| Compound | Case | Functional | Remark | Free-hole optical mass m_opt [m_0] | Unscreened plasma frequency [eV] |
|---|---|---|---|---|---|
| crystalline InAlP2 (P-4m2) with 6.8×10²⁰ cm⁻³ of Be impurities at 6.25% Al-site occupancy | ordered alloy supercell, periodic charge-neutral doping, pristine r2SCAN lattice constants, SOC not included | HSE06 on r2SCAN geometries | this method missed its lab check | 0.629 | 1.22 |